Computed values

At the transition-state theory on HSE06-D3(BJ)//r2SCAN+rVV10 level, butanethiol adsorbed on amorphous SiO$_{2}$ slab terminated by 4.1 F per nm² (1.45 nm² slab cell, gas phase at 10 Pa) (remark: not checked against measurements; one patch of a glass that a learned potential made; the slab has a lower form) shows a common logarithm of the fraction of sites occupied by the intact molecule at equilibrium at 250 °C, disregarding reactions of -6.8.